First-principles data

Calculations on 2H-phase MoS2 (P63/mmc) with 6.25% substitution of F for S (dopant density 2.3×10²¹ cm⁻³) (bulk layered crystal, periodic array of neutral dopants, at the undoped r2SCAN+rVV10 lattice, site symmetry m, no spin-orbit coupling) with HSE06 on r²SCAN+rVV10 geometries (remark: not checked against measurements; another form is close in energy, and other methods may prefer it) yield a F contribution to the conduction band minimum of 1.6 % and a difference in conduction band edge energy between spin channels (minority minus majority) of -0.026 eV.